{"compound": "Nb₃Al₅", "space_group": "Pmmm", "system": "neutral aluminum vacancy (site 2 of 4), 32-atom cell", "method": "DFT-PBEsol", "average outward displacement of the defect's nearest neighbors [Å]": -0.043, "maximum host-atom displacement [Å]": 0.127}
{"compound": "K₄SnTe₄", "space_group": "P4̄3m", "system": "neutral tin vacancy, 36-atom cell", "method": "DFT-PBEsol", "average outward displacement of the defect's nearest neighbors [Å]": 0.522, "maximum host-atom displacement [Å]": 0.652}
{"compound": "NbMo₃S₈", "space_group": "Pmm2", "system": "neutral niobium on the molybdenum site (site 2 of 3), 24-atom cell", "method": "r2SCAN+D3(BJ)", "average outward displacement of the defect's nearest neighbors [Å]": 0.028, "maximum host-atom displacement [Å]": 0.033}
{"compound": "Li₂ZrRh₄Bi", "space_group": "R3̄m", "system": "neutral lithium on the rhodium site (14-fold site), 32-atom cell", "method": "DFT-PBE", "average outward displacement of the defect's nearest neighbors [Å]": 0.012, "maximum host-atom displacement [Å]": 0.082}